Computed values

In5Ga3Sb8 in #12 | DFT (r2SCAN) | atomic volume 26.5 Å³ per atom
Hf3Nb3Pt2 in #25 | DFT-PBEsol | atomic volume 17.9 Å³ per atom